With WC, we obtain for anatase-type zirconium oxide (space group I4_1/amd) (-1.5% strain applied along the [001] axis) an energy relative to the unstrained cell of 1.298 meV/atom and a uniaxial stress, positive in tension of -1.915 GPa. With PW91, we obtain for Pt2GeSi (space group Pmn2_1) (+2% isotropic strain within the (010) plane) (remark: doubtful: it includes the strain energy of another functional's geometry) an energy relative to the unstrained cell of -2.419 meV/atom. Calculations on antiperovskite La3InN (under biaxial strain of -3% in the (001) plane, other dimensions fixed) with MACE-MPA-0 (machine-learned potential) yield an energy relative to the unstrained cell of 24.36 meV/atom and a mean in-plane stress, positive in tension of -5.290 GPa. With r2SCAN, we obtain for 14H-carborundum (space group P3m1) (+1.5% isotropic strain within the (10-10) plane) (remark: doubtful) an energy relative to the unstrained cell of 8.042 meV/atom. Calculations on zirconium titanate (space group I-4m2) (-3% isotropic strain within the (001) plane) with PBE yield an energy relative to the unstrained cell of 17.57 meV/atom and a mean in-plane stress, positive in tension of -7.221 GPa. Calculations on InGaSeTe (space group Cm) (-0.75% biaxial strain in the (100) plane) with PBE+D3(BJ) yield an energy relative to the unstrained cell of 0.939 meV/atom and a mean in-plane stress, positive in tension of -0.599 GPa. Calculations on hcp ruthenium metal (+0.75% isotropic strain within the (10-10) plane) with GFN1-xTB (tight binding) yield an energy relative to the unstrained cell of 2.544 meV/atom and a mean in-plane stress, positive in tension of 3.536 GPa. Calculations on LiPb2O6I (space group Fm-3m) (-3% isotropic strain within the (111) plane) with PBE yield an energy relative to the unstrained cell of 15.19 meV/atom and a mean in-plane stress, positive in tension of -6.343 GPa. Calculations on Ag2Cu2Al (space group R3m) (+3.6% strain applied along the [0001] axis) with PET-MAD-S 1.6 (machine-learned potential) yield an energy relative to the unstrained cell of 7.950 meV/atom and a uniaxial stress, positive in tension of 4.787 GPa. Calculations on tetragonal barium dioxide (space group I4/mmm) (-0.8% isotropic strain within the (100) plane) with MACE-MPA-0 (machine-learned potential) yield an energy relative to the unstrained cell of 1.071 meV/atom and a mean in-plane stress, positive in tension of -1.246 GPa. With PBE+D3(BJ), we obtain for Ga2TeSe (space group P-3m1) (+3.6% biaxial strain in the (0001) plane) an energy relative to the unstrained cell of 17.80 meV/atom and a mean in-plane stress, positive in tension of 2.846 GPa. Calculations on InGaAl2N4 (space group P-42m) (+1.6% axial strain along [001] at fixed cross-section) with PBEsol yield an energy relative to the unstrained cell of 2.170 meV/atom and a uniaxial stress, positive in tension of 3.865 GPa. Calculations on WMo2N3 (space group P63/mmc) (-2.4% biaxial strain in the (0001) plane) with PET-OMat-S (machine-learned potential) yield an energy relative to the unstrained cell of 25.40 meV/atom and a mean in-plane stress, positive in tension of -17.50 GPa. Calculations on tetragonal barium titanium oxide (+2.4% isotropic strain within the (100) plane) with r²SCAN+D3(BJ) yield an energy relative to the unstrained cell of 9.997 meV/atom and a mean in-plane stress, positive in tension of 4.872 GPa. With rigid-ion Morse (force field), we obtain for cubic perovskite strontium titanium oxide (+1.2% strain applied along the [110] axis) an energy relative to the unstrained cell of 1.341 meV/atom and a uniaxial stress, positive in tension of 2.946 GPa. With MEAM (force field), we obtain for FeCo3 (space group Cmmm) (-1.2% isotropic strain within the (001) plane) an energy relative to the unstrained cell of 4.014 meV/atom and a mean in-plane stress, positive in tension of -4.793 GPa. With optB88-vdW, we obtain for GeSi2O6 (space group C222) (+2% uniaxial strain along [100], other dimensions held) an energy relative to the unstrained cell of 3.254 meV/atom and a uniaxial stress, positive in tension of 3.635 GPa. With PBEsol, we obtain for scandium(III) oxide (space group R3m) (+0.5% strain applied along the [1-100] axis) an energy relative to the unstrained cell of 0.119 meV/atom and a uniaxial stress, positive in tension of 0.683 GPa. Calculations on GaAlN2 (space group P4/mmm) (+0.8% isotropic strain within the (001) plane) with SevenNet-0 (machine-learned potential) yield an energy relative to the unstrained cell of 0.876 meV/atom and a mean in-plane stress, positive in tension of 1.984 GPa. With GFN1-xTB (tight binding), we obtain for WMoSe4 (space group P-6m2) (+3% isotropic strain within the (0001) plane) an energy relative to the unstrained cell of 18.41 meV/atom and a mean in-plane stress, positive in tension of 4.828 GPa. Calculations on NbTiN2 (space group P4/mmm) (-2% isotropic strain within the (100) plane) with MACE-MPA-0 (machine-learned potential) yield an energy relative to the unstrained cell of 11.59 meV/atom and a mean in-plane stress, positive in tension of -9.310 GPa. With rigid-ion Morse (force field), we obtain for Mg3ZnO4 (space group Pm-3m) (+0.75% [001]/[110] shear strain) an energy relative to the unstrained cell of 0.181 meV/atom and a shear stress of 0.821 GPa. Calculations on In4Sb3P (space group P-43m) (+1.5% uniaxial strain along [110]) with PBEsol yield an energy relative to the unstrained cell of 1.295 meV/atom and a uniaxial stress, positive in tension of 0.873 GPa. With PET-OMat-S+D3(BJ) (machine-learned potential), we obtain for ZrSSe (space group C2/m) (+0.75% strain applied along the [010] axis) an energy relative to the unstrained cell of 0.424 meV/atom and a uniaxial stress, positive in tension of 0.792 GPa. Calculations on YScSi2O7 (space group C2) (+3.6% [010]/[100] shear strain) with PET-MAD-S 1.6+D3(BJ) (machine-learned potential) yield an energy relative to the unstrained cell of 2.942 meV/atom and a shear stress of 2.157 GPa. Calculations on Ga2Al2As3Bi (space group Pm) (+3% isotropic strain within the (001) plane) with PET-OMat-S (machine-learned potential) yield an energy relative to the unstrained cell of 16.64 meV/atom and a mean in-plane stress, positive in tension of 3.225 GPa. With PBEsol, we obtain for scandium orthoaluminate (space group C2/m) (-2.25% strain applied along the [100] axis) an energy relative to the unstrained cell of 3.454 meV/atom and a uniaxial stress, positive in tension of -4.065 GPa. With MACE-MPA-0 (machine-learned potential), we obtain for Mn2Te3 (space group R-3c) (+1.6% isotropic strain within the (0001) plane) an energy relative to the unstrained cell of 2.139 meV/atom and a mean in-plane stress, positive in tension of 0.831 GPa. Calculations on CrOsO6 (space group P4/mbm) (+1% isotropic strain within the (001) plane) with PET-OMat-S (machine-learned potential) yield an energy relative to the unstrained cell of 1.634 meV/atom and a mean in-plane stress, positive in tension of 2.380 GPa. With Stillinger-Weber (force field), we obtain for a freestanding sheet of Mo3S5Te (isotropic in-plane strain of +2%) an energy relative to the unstrained cell of 8.525 meV/atom and a mean in-plane stress, positive in tension of 2.189 N/m. Calculations on GeSiO4 (space group Cmmm) (+1% isotropic strain within the (001) plane) with PET-OMat-S (machine-learned potential) yield an energy relative to the unstrained cell of 2.003 meV/atom and a mean in-plane stress, positive in tension of 3.509 GPa. With EAM (force field), we obtain for Co5Cu3 (space group P-6m2) (+1.2% isotropic strain within the (0001) plane) an energy relative to the unstrained cell of 3.080 meV/atom and a mean in-plane stress, positive in tension of 3.461 GPa.